Simulation summary

r2SCAN gives monoclinic Ag₂ZnSiSSe₃ [Cm] (under biaxial strain of +1.2% in the (001) plane) a maximum first-shell bond length around selenium of 2.733 Å and a strain along the (001) plane normal of -1.188 %.